Calculated properties

crystal, space group, functional, N K-edge XLD [Mb], BSE core-exciton binding energy of the first N K-edge peak [eV]
(HF)3(NF3), No. 146, BSE on r2SCAN, 15.295, 9.5